First-principles data

transition-state theory on optB88-vdW//r²SCAN+rVV10 predicts that the reaction [CH3O3S]* + MoO2Cl2 → Cl* + [CH3O3S]MoO2Cl at a full inhibitor layer of methanesulfonic acid (bound by MeSO3H + OH* → CH3SO3* + H2O; 3.4 per nm²), less one molecule per cell, on amorphous SiO₂ with 4.1 OH/nm² (surface cell area 1.45 nm², p = 10 Pa) (remark: not checked against measurements; one patch of a glass that a learned potential made; the slab has a lower form; with estimated vibrations) has a log10 of the rate constant from the adsorbed state in s⁻¹ at 400 °C of 0.5.